{"compound": "cubic Ni₃Si", "space_group": "No. 221", "system": "interstitial B diffusion, at the highest saddle for diffusion in three dimensions, B next to 4 Ni", "method": "DFT-r2SCAN", "Bader charge on B [e]": 0.01, "boron atomic volume V from Bader partitioning [Å3]": 6.5}
{"compound": "monoclinic ZrO₂", "system": "Fe atom occupying a Zr lattice site (FeZr), charge 0, spin 2, about C1 symmetry", "method": "r2SCAN on HSE06 geometries", "remark": "the ground state is unsure", "integrated spin density summed over all Fe sites [electrons]": 3.51, "integrated spin density summed over all O sites [electrons]": 0.44, "integrated spin density summed over all Zr sites [electrons]": 0.04}
{"compound": "dehydrated a-SiO₂ (strained, exposed Si sites, 1.4 free OH nm⁻²)", "system": "surface O atom (bonded to H and Si, and to Al of the adsorbate; 0.4 Å below the adsorbate-free surface's top heavy atom) beside intact adsorbed AlMe2(OiPr), coverage 0.69 per nm²", "method": "r2SCAN on r2SCAN+rVV10 geometries", "remark": "one small patch, and a learned potential made the glass; the surface is metastable, as it has a lower form; at best metastable, as a reacted form is lower", "Bader atomic charge q(O) in the electronic ground state [e]": -1.51, "O Bader charge (core-hole state, incl. hole charge) [e]": -0.91}
{"compound": "rhombohedral Sb2Te3", "space_group": "R-3m", "system": "In on Sb's site", "method": "r2SCAN+rVV10", "Q_Bader(In), q = 0 [e]": 0.83}
{"compound": "InGaZnO4", "space_group": "P2/m", "system": "Ir on Ga's site, with its cations ordered, net spin 0 μB at charge +2 and 1 μB at charge +1", "method": "DD-r2SCAN", "remark": "a lower electronic state was found; such values missed their lab check", "vertical emission energy for radiative electron capture at charge state +2 [eV]": 0.97, "vertical optical ionization energy, electron to the conduction band, initial charge state +1 [eV]": 3.56, "vertical emission energy for radiative hole capture at charge state +1 [eV]": 0.52, "vertical valence-band-to-defect transition energy, initial charge +2 [eV]": 3.11}
{"compound": "CHCHCCCHO on Mo(321)", "method": "rev-vdW-DF2", "net QTAIM charge on the adsorbate [e]": -2.38, "ΔΦ (after minus before adsorption) at one adsorbate per 1.11 nm² [eV]": -0.25, "highest adsorbate normal-mode frequency (harmonic approximation) [cm^-1]": 3026}
{"compound": "one Cl atom replacing one O atom in amorphous Ga-Zn oxide (Ga:Zn atomic ratio 1:1)", "system": "at an O site originally bonded to Ga at 1.92 Å, Ga at 1.96 Å, Zn at 2.00 Å, Zn at 2.21 Å, Fermi level at the conduction band minimum, against ½Cl2 and ½O2", "method": "HISS", "remark": "a learned potential made the glass; not checked against measurements; one site in one model", "ΔEf (charge +1) [eV]": 2.47}
{"compound": "single adatom of Mo on the Rh(111) substrate capped with one pseudomorphic Co layer", "method": "DFT-PBEsol", "remark": "the added element's arrangement is assumed", "hcp−fcc hollow-site energy difference [eV]": -0.427}
{"compound": "gaseous MoCl4(OiPr)", "system": "name: tetrachloro(isopropoxo)molybdenum", "method": "PBE0-D3(BJ)//ωB97X-D3(BJ)", "remark": "not checked against measurements", "vertical ionization energy [eV]": 8.67, "vertical electron affinity (VEA) [eV]": 2.93, "EA_ad [eV]": 3.48, "vertical detachment energy of the anion [eV]": 3.79}
{"compound": "an isolated pair of neutral F and K atoms", "system": "lowest electronic state found, spin-unrestricted", "method": "scalar-relativistic ωB97M-V", "remark": "unlike r2SCAN's", "number of spin-up minus spin-down electrons with the atoms 0.4 Å apart": 2}
{"compound": "rock salt GaN with Zn on 25% of the cation sites and Zr on 25% of the cation sites", "system": "stress-free, one quasi-random Ga24Zn12Zr12N48 cell", "method": "DFT-PBEsol", "remark": "the same calculation in r2SCAN+rVV10 missed its lab check", "energy relative to the wurtzite-type (B4) structure [meV per formula unit]": 350.6}
{"compound": "ferroelectric Pca2_1 Hf₀.₅Zr₀.₅O₂(001) film sandwiched between Mo(110) electrodes under short-circuit conditions", "system": "8 cation planes thick, ordered alloy, bcc Mo strained to fit the film, abrupt single-domain model, polarization counted from cubic fluorite, with La in place of all the outermost cations and 1/2 O removed for each outermost cation at its top interface, polarized toward the top interface", "method": "LDA on r2SCAN+rVV10 geometries", "remark": "not checked against measurements", "shift in the top-electrode electron injection barrier, referenced to the stoichiometric interface [eV]": 0.10}